{"compound": "isolated slab with 6 metal-atom layers built from bulk P21/c ZrO2 in the (010) orientation", "system": "with 2 HF taken up on each face per 27 Å² cell", "method": "r²SCAN+rVV10", "remark": "not checked against measurements", "distance between cation planes 1 and 2, counting inward from the surface (average of top and bottom faces) [angstrom]": 2.618, "distance between cation planes 2 and 3, counting inward from the surface (average of top and bottom faces) [angstrom]": 2.620, "distance between cation planes 3 and 4, counting inward from the surface (average of top and bottom faces) [angstrom]": 2.616}
{"compound": "gaseous V(NMe2)2⁺", "system": "cation of: bis(dimethylamido)vanadium", "method": "ωB97M-V//ωB97X-D3(BJ)", "spin multiplicity of the ground state": 3}
{"compound": "YAG (Al5O12Y3)", "system": "tungsten at the yttrium position", "method": "DD-RSH-CAM", "r_min(W–O), charge state q = 0 [angstrom]": 2.23, "magnitude of the W displacement from its lattice site for defect charge 0 [angstrom]": 0.00, "r_min(W–O), charge state q = -1 [angstrom]": 2.27, "magnitude of the W displacement from its lattice site for defect charge -1 [angstrom]": 0.15}
{"compound": "β-Ga2O3(100) slab in vacuum (6 cation layers, bulk space group C2/m)", "system": "indexed on a 12.2 × 3.0 × 5.8 Å cell, 2×1 cell, with 2 HF taken up on each face per 35 Å² cell", "method": "r²SCAN+rVV10", "remark": "not checked against measurements", "effective coordination number (ECoN) of cation layer 1, counted from the surface (average of the two surfaces)": 4.6, "effective coordination number (ECoN) of cation layer 2, counted from the surface (average of the two surfaces)": 4.9, "effective coordination number (ECoN) of cation layer 3, counted from the surface (average of the two surfaces)": 4.9}
{"compound": "interstitial N at the Σ3 (112)[1-10] symmetric tilt grain boundary in L12 Al3Sc", "system": "most stable interstitial site, one solute atom per 1.64 nm²", "method": "r²SCAN", "remark": "not checked against measurements", "energy change on segregation from an interstitial site in bulk Al3Sc (negative if energetically favourable) [eV]": -0.98}
{"compound": "Ge", "system": "hydrogen interstitial, net spin 0 μB at charge +1 and 1 μB at charge 0", "method": "HISS", "remark": "one charge is never the lowest (negative U); such values missed their lab check", "spectral width of the emission at T = 0 K (e⁻ capture, initial q = +1) [eV]": 0.06, "FWHM at 0 K of the luminescence from hole capture by a centre of charge 0 [eV]": 0.08}
{"compound": "bare Co(0001) slab", "system": "reacted Cl2 (split into 2 × Cl (on Co)), coverage 1.19 per nm²", "method": "r²SCAN on r²SCAN+rVV10 geometries", "remark": "other products may be lower", "Φ_(surface+adsorbate) [eV]": 5.00}
{"compound": "TiN(111), with a full layer of NH in the places of the next N", "system": "reaction N-H* + Hf(NMe2)4 → N-Hf(NMe2)3* + HNMe2 (first ligand exchange), 0.93 nm² cell", "method": "transition-state theory on r²SCAN+rVV10", "remark": "this method missed its lab check on barriers; crowded by its periodic images", "log10 of the rate constant in s⁻¹ from the adsorbed state at 100 °C": 5.0, "log10 of the rate constant in s⁻¹ from the adsorbed state at 200 °C": 6.7, "log10 of the rate constant in s⁻¹ from the adsorbed state at 300 °C": 7.7, "log10 of the rate constant in s⁻¹ from the adsorbed state at 400 °C": 8.5}
{"compound": "hydroxylated α-Al2O3(0001) slab bearing 15.3 bridging OH per square nanometer of surface", "system": "band of the O-C stretch of CH3 bonded to O (mixed with the bend of OH bonded to two Al and Hf; one mode per cell) at the reacting site after the step O-H* + Hf(MeCp)2Me(OMe) → O-Hf(MeCp)2(OMe)* + CH4, 1.4 nm² cell", "method": "rev-vdW-DF2", "remark": "the product may have lower forms", "average length of the bonds undergoing the stretching vibration [angstrom]": 1.402}
{"compound": "gas-phase reaction Co(CO)2(NO)(PEt3) → Co(CO)(NO)(PEt3) + CO", "method": "a collision-limit estimate on ωB97M-V//PBE0-D3(BJ)", "remark": "not checked against measurements; the functionals disagree widely; spin-contaminated", "log10 k∞ (s⁻¹), upper bound, 200 °C": 5.0, "log10 k∞ (s⁻¹), upper bound, 300 °C": 7.4, "log10 k∞ (s⁻¹), upper bound, 400 °C": 9.0}
{"compound": "gas-phase reaction CH3CHCO → CH3CH + CO", "method": "a collision-limit estimate on ωB97M-V//PBE0-D3(BJ) with Lindemann falloff", "remark": "not checked against measurements; the products need a change of spin", "log₁₀ kub (s⁻¹), upper bound at T = 300 °C and p(N2) = 100 Pa": -11.2}
{"compound": "PtSi", "space_group": "Pnma", "system": "native platinum interstitial", "method": "RPBE + defect scattering theory", "remark": "not checked against measurements; the crystal distorts easily, so it may depend on the cell; may depend on the cell's size; may not be converged with the cell's size", "Tr(Δρ0)/(3c) (c → 0) [μΩ cm per at.%]": 24.6}